Computed values

Crystal  Space group  Case  Theory  Remark  Result
Co$_{3}$Al$_{4}$(11$\bar{2}$0)  R3m  slab thickness = 5.4 Å  PBEsol+DMFT  -  largest screened d-shell local moment in the paramagnetic phase 1.028 μB; highest instantaneous on-site magnetic moment of the d electrons 1.633 μB; ratio of the quasiparticle effective mass to the band mass 2.341
Ta$_{5}$W$_{4}$Ru(110)  P4/mmm  slab thickness = 4.5 Å  HSE06  -  computed E$_{g}$ 0.0 eV
BaMn$_{2}$Ge$_{2}$(100)  I4/mmm  slab thickness = 4.0 Å  HSEsol  -  net magnetization 1.6 μ_B/atom
Pt2Ni3B2  C2/m  (110) surface, 8.4 Å film  OFR2  doubtful: it includes the strain energy of another functional's geometry  surface energy per unit area 2.5 J m⁻²